{"formula": "rhombohedral magnesium cadmium zinc oxide (Mg2CdZn2O5)", "sg": "R3m", "case": "Zn-site Fe (site 2 of 2), 25% Fe doping", "xc": "DFT-r2SCAN", "cell length a [Å]": 3.269, "lattice parameter c [Å]": 41.03, "relative change in volume per atom [%]": 0.055}
{"formula": "orthorhombic cesium calcium chloride (CsCaCl3)", "sg": "Cmmm", "case": "biaxially strained by -1.5% in the ordered crystal's own (110) plane", "xc": "DFT-PBE", "cell length a [Å]": 7.613, "b [Å]": 7.818, "lattice parameter c [Å]": 5.383}
{"formula": "chalcopyrite CuGaS2", "sg": "I-42d", "xc": "DFT-PBEsol", "cell length a [Å]": 5.280, "lattice parameter c [Å]": 10.48, "experiment": "a = 5.36, c = 10.49 Å (tetragonal)"}
{"formula": "B2 CuPd", "sg": "Pm-3m", "case": "Cu-site Li, 1 of 16 replaced", "xc": "DFT-PBEsol", "cell length a [Å]": 2.961, "doped-site bond distance d_avg, averaged over the 8 nearest neighbours [Å]": 2.560, "relative change in volume per atom [%]": -0.139}
{"formula": "rhombohedral Si2CGe", "sg": "R3m", "xc": "DFT-PBE", "cell length a [Å]": 3.434, "lattice parameter c [Å]": 17.96}
{"formula": "AgCuAs2Te2", "sg": "Pmn21", "case": "Se substituting for Te (next to 3 Ag and 1 As), 1 in 8", "xc": "DFT-PBE", "cell length a [Å]": 4.313, "b [Å]": 12.72, "lattice parameter c [Å]": 5.958, "doped-site bond distance d_avg, averaged over the 4 nearest neighbours [Å]": 2.593, "relative change in volume per atom [%]": -1.484}
{"formula": "full-Heusler Co2ZrGa", "xc": "DFT-PBEsol", "cell length a [Å]": 5.977, "mass density [g/cm3]": 8.673, "average distance from each atom to its closest neighbor [Å]": 2.588, "closest atom–atom distance [Å]": 2.588}
{"formula": "trigonal tungsten molybdenum sulfide (WMoS4)", "sg": "P-3m1", "case": "Mo-site vanadium, 1 of 8 replaced", "xc": "PBE+D3(BJ)", "cell length a [Å]": 3.155, "lattice parameter c [Å]": 24.00, "doped-site bond distance d_avg, averaged over the 6 nearest neighbours [Å]": 2.343, "relative change in volume per atom [%]": -0.617}
{"formula": "cubic SrTiO3", "case": "Ti-site In, 14.3% In doping", "xc": "DFT-PBEsol", "cell length a [Å]": 3.937, "doped-site bond distance d_avg, averaged over the 6 nearest neighbours [Å]": 2.092, "relative change in volume per atom [%]": 3.212}
{"formula": "GaAl2P3", "sg": "I-4m2", "xc": "DFT-PBE", "cell length a [Å]": 3.895, "lattice parameter c [Å]": 16.50, "mass density [g/cm3]": 2.873, "average distance from each atom to its closest neighbor [Å]": 2.382, "closest atom–atom distance [Å]": 2.380}
{"formula": "monoclinic gallium aluminum oxide (GaAlO3)", "sg": "Cm", "case": "Al-site Ge (6-fold site), 1 of 6 replaced", "xc": "DFT-PBEsol", "cell length a [Å]": 12.19, "b [Å]": 3.010, "lattice parameter c [Å]": 5.767, "doped-site bond distance d_avg, averaged over the 6 nearest neighbours [Å]": 2.043, "relative change in volume per atom [%]": 2.723}
{"formula": "TaNbP2", "sg": "Cm", "case": "Mo substituting for Nb (site 1 of 2), 16.7% Mo", "xc": "DFT-PBE", "cell length a [Å]": 11.85, "b [Å]": 3.332, "lattice parameter c [Å]": 6.670, "doped-site bond distance d_avg, averaged over the 6 nearest neighbours [Å]": 2.511, "relative change in volume per atom [%]": -0.878}
{"formula": "rhombohedral InGaPSb", "sg": "R3m", "case": "In-site Pb, 1 of 7 replaced", "xc": "DFT-PBE", "cell length a [Å]": 4.322, "lattice parameter c [Å]": 21.38, "doped-site bond distance d_avg, averaged over the 4 nearest neighbours [Å]": 2.810, "relative change in volume per atom [%]": 1.461}
{"formula": "trigonal Ga2AsSb", "sg": "P3m1", "xc": "DFT-PBE", "cell length a [Å]": 4.221, "lattice parameter c [Å]": 6.963, "mass density [g/cm3]": 5.194, "average distance from each atom to its closest neighbor [Å]": 2.548, "mean bond length at the Ga site for 4-fold coordination [Å]": 2.595}
{"formula": "Ga2Al5As5Sb2", "sg": "Cm", "xc": "DFT-PBEsol", "cell length a [Å]": 7.104, "b [Å]": 4.101, "lattice parameter c [Å]": 23.56}
{"formula": "rhombohedral tin germanide (SnGe)", "sg": "R-3m", "case": "Ge-site P, 25% P doping", "xc": "DFT-PBEsol", "cell length a [Å]": 4.382, "lattice parameter c [Å]": 20.42, "doped-site bond distance d_avg, averaged over the 4 nearest neighbours [Å]": 2.542, "relative change in volume per atom [%]": -0.964}
{"formula": "orthorhombic HfZrSiGe", "sg": "Pmn21", "xc": "DFT-PBEsol", "cell length a [Å]": 3.825, "b [Å]": 6.942, "lattice parameter c [Å]": 5.289, "mass density [g/cm3]": 8.759, "average distance from each atom to its closest neighbor [Å]": 2.625, "closest atom–atom distance [Å]": 2.546}
{"formula": "trigonal Ga3NP2", "sg": "P3m1", "case": "N-site As, 1 of 4 replaced", "xc": "DFT-PBEsol", "cell length a [Å]": 3.707, "lattice parameter c [Å]": 9.049, "doped-site bond distance d_avg, averaged over the 4 nearest neighbours [Å]": 2.438, "relative change in volume per atom [%]": 5.021}
{"formula": "hexagonal Ga2TeSe", "sg": "P-6m2", "case": "Se-site As, 12.5% As doping", "xc": "PBE+D3(BJ)", "cell length a [Å]": 3.955, "lattice parameter c [Å]": 15.82, "doped-site bond distance d_avg, averaged over the 3 nearest neighbours [Å]": 2.471, "relative change in volume per atom [%]": -1.648}
{"formula": "orthorhombic scandium indium nitride (ScInN2)", "sg": "Pmm2", "xc": "DFT-r2SCAN", "cell length a [Å]": 3.253, "b [Å]": 4.607, "lattice parameter c [Å]": 9.683}
{"formula": "rhombohedral intermetallic MgTiNi2Bi2", "sg": "R3m", "xc": "DFT-PBEsol", "cell length a [Å]": 4.293, "lattice parameter c [Å]": 21.14, "mass density [g/cm3]": 8.970, "average distance from each atom to its closest neighbor [Å]": 2.572, "closest atom–atom distance [Å]": 2.489}
{"formula": "trigonal tantalum niobium carbide (TaNbC2)", "sg": "P3m1", "case": "Ta-site Ti (site 1 of 3), 1 of 12 replaced", "xc": "DFT-PBEsol", "cell length a [Å]": 3.139, "lattice parameter c [Å]": 15.37, "doped-site bond distance d_avg, averaged over the 6 nearest neighbours [Å]": 2.198, "relative change in volume per atom [%]": -0.349}
{"formula": "SrInAs", "sg": "P3m1", "xc": "DFT-PBEsol", "cell length a [Å]": 4.283, "lattice parameter c [Å]": 5.492}
{"formula": "PtTe2", "sg": "P-3m1", "case": "Bi substituting for Te, 1 in 18", "xc": "r2SCAN+D3(BJ)", "cell length a [Å]": 4.045, "lattice parameter c [Å]": 5.275, "doped-site bond distance d_avg, averaged over the 3 nearest neighbours [Å]": 2.786, "relative change in volume per atom [%]": 0.312}
{"formula": "tetragonal europium telluride (EuTe)", "sg": "I4/mmm", "case": "with -2% equibiaxial strain applied parallel to (001)", "xc": "DFT-PBE", "cell length a [Å]": 4.517, "lattice parameter c [Å]": 6.534}
{"formula": "monoclinic iridium platinum silicide (IrPt3Si4)", "sg": "Pm", "case": "Ir-site Co, 1 of 4 replaced", "xc": "DFT-PBE", "cell length a [Å]": 5.523, "b [Å]": 3.599, "lattice parameter c [Å]": 6.007, "doped-site bond distance d_avg, averaged over the 10 nearest neighbours [Å]": 2.586, "relative change in volume per atom [%]": -1.086}
{"formula": "rutile MnF2", "sg": "P42/mnm", "case": "Mn-site Fe, 1 of 8 replaced", "xc": "DFT-PBEsol", "cell length a [Å]": 4.832, "lattice parameter c [Å]": 3.271, "doped-site bond distance d_avg, averaged over the 6 nearest neighbours [Å]": 2.076, "relative change in volume per atom [%]": -1.022}
{"formula": "trigonal SnGeSSe3", "sg": "P3m1", "case": "Se-site P (site 3 of 3), 1 of 12 replaced", "xc": "r2SCAN+D3(BJ)", "cell length a [Å]": 3.683, "lattice parameter c [Å]": 12.01, "doped-site bond distance d_avg, averaged over the 3 nearest neighbours [Å]": 2.432, "relative change in volume per atom [%]": -0.973}
{"formula": "orthorhombic tantalum niobium oxide (TaNbO5)", "sg": "Pmc21", "xc": "DFT-PBE", "cell length a [Å]": 3.600, "b [Å]": 5.758, "lattice parameter c [Å]": 12.04}
{"formula": "tetragonal neodymium manganese silicide (NdMn2Si2)", "sg": "I4/mmm", "case": "Nd-site Ca, 1 of 5 replaced", "xc": "DFT-PBEsol", "cell length a [Å]": 3.881, "lattice parameter c [Å]": 10.41, "doped-site bond distance d_avg, averaged over the 16 nearest neighbours [Å]": 3.138, "relative change in volume per atom [%]": -0.106}
{"formula": "monoclinic hafnium zirconium titanium nitride (HfZrTiN3)", "sg": "C2", "case": "N-site O (site 2 of 3), 1 of 15 replaced", "xc": "DFT-r2SCAN", "cell length a [Å]": 5.466, "b [Å]": 9.501, "lattice parameter c [Å]": 3.162, "doped-site bond distance d_avg, averaged over the 6 nearest neighbours [Å]": 2.336, "relative change in volume per atom [%]": 0.234}
{"formula": "NaCl-type MgSe", "case": "Se-site As, 1 of 27 replaced", "xc": "DFT-PBE", "cell length a [Å]": 5.512, "doped-site bond distance d_avg, averaged over the 6 nearest neighbours [Å]": 2.741, "relative change in volume per atom [%]": 0.144}